Simulation summary

r²SCAN run on monoclinic hafnium dioxide, complex of a substitutional S impurity at the O site and a substitutional Si impurity at the Hf site (remark: some electrons of S_O–Si_Hf(-2) may be the host's own; some electrons of Si_Hf(-2) may be the host's own; a level of S_O–Si_Hf may be missing) finished: binding energy (positive if they attract) (S_O(0) + Si_Hf(-2) → S_O–Si_Hf(-2)) = 1.05 eV
PBE0 run on ordered Hf0.5Zr0.5O2 (No. 7), complex of a substitutional Ta impurity at the Hf site and a substitutional Y impurity at the Hf site, chemically ordered alloy (remark: some electrons of Ta_Hf–Y_Hf(-4) may be the host's own; some electrons of Ta_Hf(-3) may be the host's own) finished: binding energy (positive if they attract) (Ta_Hf(-3) + Y_Hf(-1) → Ta_Hf–Y_Hf(-4)) = -0.29 eV
r²SCAN run on α-quartz SiO2 (P3221), Al on Si's site next to Mg on Si's site (remark: Al_Si–Mg_Si(-3) may not be converged) finished: binding energy (positive if they attract) (Al_Si(-1) + Mg_Si(-2) → Al_Si–Mg_Si(-3)) = -2.17 eV
HSE06 run on monoclinic zirconium oxide (No. 14), complex of a substitutional F impurity at the O site and an interstitial F atom (remark: F_O–F_i can rearrange into a lower defect; the host may rearrange around F_i(0); F_i can rearrange into a lower defect) finished: binding energy (positive if they attract) (between neutral defects) = 4.43 eV